α-cristobalite SiO2(101) with 4.9 single silanols per nm², band of the bend of CH bonded to two C and Ru (mixed with the C-C stretch of CH bonded to two C and Ru; the 3rd highest in wavenumber of 5 such; 2 modes per cell) at the reacting site before the step O-Ru(C5H5)* + H2O → O-Ru(OH)* + CpH (earlier: RuCp2 binds at O-H and loses Cp as CpH), 1.6 nm² cell
functional: DFT-PBEsol
remark: not checked against measurements; rough, from few k-points
infrared intensity (per cell, summed over both in-plane directions): 14 km/mol